| Crystal | Symmetry | Case | measured | Method | Calculated band-gap energy [eV] |
|---|---|---|---|---|---|
| trigonal YTlPbI6 | P312, No. 149 | - | - | BLYP | 3.1 |
| NiSi | I41/amd | - | NiSi (Pnma): band gap 0 eV (metallic, no gap) | GAM | 0.0 |
| hexagonal ZrTiGe | P-62m, No. 189 | - | - | HSE | 0.0 |
| orthorhombic Mn3Ga2Al | Cmmm, No. 65 | - | - | HSE | 0.0 |
| Li2ZnBr4 | P-42m | - | - | DD-r²SCANH+SOC | 6.5 |
| cubic Be3CdTe4 | P-43m, No. 215 | - | - | GLLB-SC | 2.8 |
| orthorhombic LiYLuF7 | Amm2, No. 38 | - | - | HSE12 | 8.8 |
| orthorhombic SiC (carborundum) | Pmm2, No. 25 | - | SiC (4H, P63mc): band gap 3.26 eV (300 K) | PBEsol+SOC | 0.4 |
| monoclinic Nb2O5 (niobia) | C2/m, No. 12 | - | Nb2O5 (U3O8 type): band gap 3.3 eV | HISS | 4.8 |
| tetragonal MgInAlTe4 | I-4, No. 82 | - | - | PBE0-1/3 | 3.4 |
| orthorhombic Ba4AsBr2Cl3 | Imm2, No. 44 | - | - | HSE | 2.3 |
| NaLi3Be2S4 | Cm | at 2 GPa | - | r²SCAN+D3(BJ) | 4.7 |